First-principles data

## a (001) superlattice of perovskite SrTiO3 and LaScO3, 1 and 1 cation planes in turn, stress-free, space group Pc, pseudocubic axes a ≤ b, single domain at 0 K and fixed strain
r2SCAN+rVV10 with PBEsol's Born charges and ε∞ results
remark: this method missed its lab check; the cell is polar, so this may be a frozen ferroelectric's response; omits the quantum motion that keeps real SrTiO3 non-polar
permittivity between fields of ±1 MV/cm (normal to the layers): 36.7
polarization induced by 1 MV/cm (normal to the layers, in the stiffer sense): 3.15 μC/cm²
energy density stored at 1 MV/cm (normal to the layers, in the stiffer sense): 1.56 J/cm³
polarization induced by 1 MV/cm (normal to the layers, in the softer sense): 3.17 μC/cm²
energy density stored at 1 MV/cm (normal to the layers, in the softer sense): 1.58 J/cm³

## the transition state in the aqueous oxidation of the Ge-Ge bond of Ge(OH)3-GeH3 (a cluster model of germanium) by ClO⁻, 3 further explicit waters, etchant at 1 mol/L, one-step oxidation; at this point: 2 Ge-O bonds form, Ge-Ge breaks and O-Cl breaks
ωB97M-V/SMD//B3LYP-D4 results
Ge-Ge Wiberg bond order (bond to the leaving group): 0.66
intrinsic atomic orbital charge on the central Ge: 1.42 e
intrinsic atomic orbital charge on the leaving Ge: 0.26 e
Ge-O Wiberg bond order (forming bond): 0.51